DFT results

| crystal | space group | case | functional | remark | computed band gap [eV] |
|---|---|---|---|---|---|
| triclinic VNICl3 | P-1, no. 2 | - | rVV10 | - | 0.98 |
| AgIrS2 | R-3m | on the lattice of NaIrS2 | LDA | doubtful: the gap is so narrow that the bands may be crossed or inverted | 0.14 |